First-principles data

r2SCAN gives InGa5P5As [Cm, no. 8] a cell length a of 13.21 angstrom, a unit cell dimension b of 3.915 angstrom and a unit-cell parameter c of 11.18 angstrom.
HSE12s gives ZrNb2VN4 [Pmm2] an electronic density of states near the Fermi level (within about 0.4 eV) of 0.289 states/eV per atom.
HSE06 gives Cr2TaNbC4(11-20) [R-3m, no. 166] (slab thickness = 7.7 Å) a work function φ of 4.5 eV.
HSE06 gives La2Au3GaAl4 [P-4m2, no. 115] an electronic density of states near the Fermi level (within about 0.4 eV) of 0.345 states/eV per atom.